First-principles data

rev-vdW-DF2 predicts that a rock salt tin monoselenide(110) slab (12.6 Å thin film) has a specific surface energy of 0.43 J/m².
optB88-vdW predicts that monoclinic In$_2$Ga$_2$BAlAs$_6$ [Cm] has a volume of 23.9 Å3/atom.
PBE predicts that a rhombohedral InGaPAs(11$\bar{2}$0) slab [R3m] (8.3 Å thin film) has a CBM depth below vacuum of 3.92 eV.
LDA predicts that a neutral O vacancy (next to 1 Hf and 2 Sn) in HfSnO4 [Cmmm] (under +1.6% of biaxial strain in the (100) plane ({110} on the underlying tetragonal axes), 24-atom cell, from the pure elements) (remark: doubtful: it includes the strain energy of another functional's geometry) has an E$_{form}$ of 4.82 eV.